First-principles data

Compound & System & Functional & N effective coordination number & Mean bond length at N sites [Å] \\
\hline
planar-constrained hexagonal h-AlN with 4.17% of the cations replaced by Li and 4.17% by Ta & unstressed, disorder represented by a single Al44Li2Ta2N48 quasirandom cell & r²SCAN+rVV10 & 4.6 & 1.950 \\
layered hexagonal (held flat) GaN with Sr on 12.5% of the cation sites and Sn on 12.5% of the cation sites & stress-free, one quasi-random Ga36Sr6Sn6N48 cell & r²SCAN+rVV10 & 3.3 & 1.991 \\
zinc blende AlN with Ga on 12.5% of the cation sites and Gd on 12.5% of the cation sites & stress-free, one quasi-random Al36Ga6Gd6N48 cell & r²SCAN+rVV10 & 3.7 & 1.923 \\
planar-constrained hexagonal h-AlN with 37.5% of the cations replaced by Mg and 12.5% by W & unstressed, disorder represented by a single Al24Mg18W6N48 quasirandom cell & r²SCAN+rVV10 & 4.3 & 1.991 \\
planar-constrained hexagonal h-AlN with 4.17% of the cations replaced by Be and 4.17% by Ge & unstressed, disorder represented by a single Al44Be2Ge2N48 quasirandom cell & r²SCAN+rVV10 & 4.6 & 1.935 \\
rock salt-type AlN:Be,Ti (25% Be, 25% Ti, relative to all cations) & unstressed, disorder represented by a single Al24Be12Ti12N48 quasirandom cell & r²SCAN+rVV10 & 4.8 & 1.957 \\
zinc blende GaN co-doped with 8.33% Li and 8.33% Ta on the cation sites & unstressed, disorder represented by a single Ga40Li4Ta4N48 quasirandom cell & r²SCAN+rVV10 & 3.9 & 1.952 \\
zinc blende AlN co-doped with 8.33% In and 8.33% Gd on the cation sites & unstressed, disorder represented by a single Al40In4Gd4N48 quasirandom cell & r²SCAN+rVV10 & 3.7 & 1.922 \\